First-principles data

formula & symmetry & system & method & result \\
\hline
Na4CaPd15 & P4/mmm & - & BEEF-vdW & mean atomic volume 17.2 A^3/atom \\
S16 Sr1 Zn15 & No. 156 & - & r2SCANh & calculated density 4.02 g/cm³; formation energy ΔE$_{cp}$ relative to the most competing phases 65 meV per atom \\
NaNiSi2O6 & C2/c & - & DFT-r2SCAN & mean atomic volume 10.3 A^3/atom \\
MnNb35N18 & P1 & (101) surface & DFT-r2SCAN & surface energy per unit area 2.55 J/m² \\